| Compound | Space group | System | Theory | Result |
|---|---|---|---|---|
| m-HfO2 | - | defect pair of substitutional C on the O site and substitutional Ca on the Hf site | PBE0 | metastable (-/2-) defect level above the top of the valence band 4.16 eV; metastable (2-/3-) defect level above the top of the valence band 4.12 eV |
| monoclinic ZrO2 | P2_1/c, #14 | defect pair of substitutional C on the O site and substitutional F on the O site | HSE | metastable (3+/2+) defect level above the top of the valence band 2.55 eV; metastable (3+/2+) defect level below the bottom of the conduction band 2.66 eV; metastable (2+/+) defect level above the top of the valence band 2.84 eV; metastable (2+/+) defect level below the bottom of the conduction band 2.37 eV; metastable (+/0) defect level above the top of the valence band 3.01 eV; metastable (+/0) defect level below the bottom of the conduction band 2.20 eV |